Simulation summary

IrPd3In4 (space group P4/mmm) | DFT-PBEsol | bulk modulus: 152 GPa
Fe3CoB2 (space group Fmm2) | DFT-r2SCAN | volume: 9.0 Å³/atom
Ti2TaNbN4 (space group I4/mmm) | mBEEF | density of states within about 0.2 eV of the Fermi level: 0.429 states/eV per atom
ZrZnCu4 (space group F-43m), at the lattice parameters of ZrAuCu4 | r²SCAN+rVV10 | computed band gap: 0.00 eV
Cu2ZnY2Se5 (space group Cm) | r²SCANh (remark: doubtful: it relaxed to a cell whose proportions differ from the given one's by over 8%) | computed smallest direct gap: 1.821 eV
GaAl4SbAs4 (space group Imm2), P = 6 GPa | DFT-PBEsol | lowest optical phonon at the zone centre (negative if imaginary): 46.72 cm⁻¹
Ag4CaP2 (space group R-3m) | PET-OMat-S (machine-learned potential) (remark: without LO-TO splitting) | highest zone-center phonon: 210 cm-1
Mg2Si2P3As (space group C2) | MS1 | hole mass (harmonic mean over directions): 0.381 m_e
TiVNb2O8 (space group Immm) | SevenNet-0 (machine-learned potential) (remark: doubtful: the cell and its end members may not have kept one structure) | energy of mixing from VNbO4 and TiNbO4 in the Cmm2 structure: -20.28 meV/atom
Al5P2AsSb2 (space group I-4m2) | PET-MAD-S 1.6 (machine-learned potential) | elastic constant C44: 48.13 GPa | Poisson's ratio (Hill average): 0.259 | Vickers hardness (empirical estimate): 5.568 GPa | longitudinal speed of sound in a polycrystal: 5.682 km/s | transverse speed of sound in a polycrystal: 3.240 km/s | elastic Debye temperature: 369.8 K
MnPtO3 (space group R-3) | DFT-PBEsol | formation energy: -0.88 eV/atom
Li6YLuAs4 (space group C2/m), biaxially strained by +1% in the (100) plane | WC (remark: doubtful: the gap is so narrow that the bands may be crossed or inverted) | computed smallest direct gap: 0.096 eV
Na2In3Br5 (space group C2/m) | GW (G0W0 from r²SCAN) | computed smallest direct gap: 3.271 eV
FeIn3 (space group P42/mnm) | DFT-HSE06 (remark: doubtful: a missing or small moment may come from starting with too little spin, or none; without LO-TO splitting) | highest zone-center phonon: 266 cm-1
HfGeO4 (space group Cmmm), P = 5 GPa | DFT (LDA) | computed band gap: 1.64 eV
VCrB4 (space group Pmmm) | r²SCAN+rVV10 | magnetic moment: 0.27 μB/atom
LaNi3Ag2 (space group Cmmm) | DFT (LDA) | density of states within about 0.2 eV of the Fermi level: 0.636 states/eV per atom
SrIn2P2 (space group R-3m) | DFT-PBEsol (remark: doubtful: the gap is so narrow that the bands may be inverted) | electron effective mass: 0.05 m_e
B3P2Sb (space group P3m1), biaxially strained by -0.5% in the (0001) plane | DFT-r2SCAN | lowest optical phonon at the zone centre (negative if imaginary): 129.4 cm⁻¹ | mean lattice thermal conductivity at 300 K: 150.6 W/(m K) | lattice thermal conductivity across the c axis at 300 K: 185.1 W/(m K) | lattice thermal conductivity along the c axis at 300 K: 81.60 W/(m K) | mean lattice thermal conductivity at 300 K with a single isotope of each element: 174.1 W/(m K)
HfZrCrMo3 (space group R3m) | PET-OMat-S (machine-learned potential) | formation energy: -0.11 eV/atom
Mg3ZnO4 (space group R-3m) | DD-r²SCANH | computed smallest direct gap: 6.782 eV
Ba4Mn4Sn3Ge (space group I4mm) | DFT-HSE06 (remark: not the ground state) | computed band gap: 0.00 eV
AlGaN2 (space group Cm) | DFT-HSE06 (remark: doubtful: it includes the strain energy of another functional's geometry) | energy of mixing from AlN and GaN in the P63mc structure: 5.378 meV/atom
TaSbV2O10 (space group Amm2) | LDA+U (remark: doubtful) | electron effective mass: 2.16 m_e